GaAl3P4 (P-43m), Si on P's site, an ordered alloy by r²SCAN => Q_Bader(Si), q = +1 -1.33 e, Q_Bader(Si), q = 0 -1.51 e, Q_Bader(Si), q = -1 -1.86 e
Ga3AlP4 (P-43m), Si on Ga's site, an ordered alloy by r²SCAN => Q_Bader(Si), q = +1 2.07 e
Ge4Se3S (P-1), interstitial Si, an ordered alloy by r2SCAN+rVV10 => Q_Bader(Si), q = +4 2.26 e, Q_Bader(Si), q = +2 1.77 e, Q_Bader(Si), q = 0 0.78 e, Q_Bader(Si), q = -2 0.61 e
ordered AlSb0.5As0.5 (P-4m2, No. 115), silicon substituting for antimony, atomically ordered alloy by r2SCAN+rVV10 => Q_Bader(Si), q = 0 -2.15 e, Q_Bader(Si), q = -1 -2.38 e